Within r²SCAN+U shifted to the HSE06 gap, Na2Co(CO3)2 (P-1) is found to have a refractive index at 589 nm (perpendicular to the ab plane) of 1.53, a refractive index at 589 nm (along b) of 1.72 and a refractive index at 589 nm (at 30° from a) of 1.73.